Calculations on aluminum-vacancy-assisted migration of aluminum-site tantalum in alpha-Al (path: the lowest for long-range travel) with RPBE (remark: the same calculation in PBEsol missed its lab check) yield a pressure derivative of the migration barrier, dE_m/dP of 1.3 Å3, a rate of change of the diffusion barrier with equibiaxial tensile strain in the (111) plane, lowest value over orientations of -24 meV/%, a strain derivative of the migration barrier for biaxial strain in the (111) plane (tensile positive), maximum over orientations of 11 meV/%, a minimum strain derivative of the migration barrier over orientations, uniaxial stress along [100] (tensile strain positive) of -86 meV/% and a max. dE_m/dε over orientations (uniaxial stress ∥ [100], tensile ε > 0) of 40 meV/%.

With PBE0-D3(BJ)//ωB97X-D3(BJ), we obtain for the gas-phase ion-pair formation e⁻ + α-terpinene → C7H9⁻ (SMILES CC1=CC=[C]CC1) + iPr⁺ + e⁻ (parent molecule: 1-isopropyl-4-methyl-1,3-cyclohexadiene) (remark: not checked against measurements) a thermochemical reaction threshold ΔE(0 K) of 10.69 eV.

Calculations on interstitial O in amorphous In-Ga-Zn oxide (In:Ga:Zn = 1:4:1) (at a site where it rests at charge 0 as a peroxide ion, with O bonded to In at 2.19 Å, In at 2.19 Å, and O bonded to Ga at 1.87 Å, In at 2.27 Å, Fermi level at the conduction band minimum, against ½O2) with r²SCAN (remark: a learned potential made the glass; not checked against measurements, and a related check on crystals missed; one site in one model; includes a lasting rearrangement of the glass) yield an E^f (q = -2) of -2.14 eV.

Calculations on the reaction AlCpCl2* → AlCpCl* + Cl* on Al-terminated γ-TiAl(110) with harmonic transition-state theory on r²SCAN+rVV10//rev-vdW-DF2 (remark: the same calculation in rev-vdW-DF2 missed its lab check on barriers; the slab's lower magnetic state isn't used) yield a decadic logarithm of the forward rate coefficient in s⁻¹ at 200 °C of 11.0, a decadic logarithm of the forward rate coefficient in s⁻¹ at 300 °C of 11.3, a decadic logarithm of the forward rate coefficient in s⁻¹ at 400 °C of 11.6, a log10 of the reverse rate constant in s⁻¹ at 300 °C, per site at unit coverages of 12.4 and a common logarithm of the reaction probability per molecule striking the surface from the gas at 300 °C of 0.0.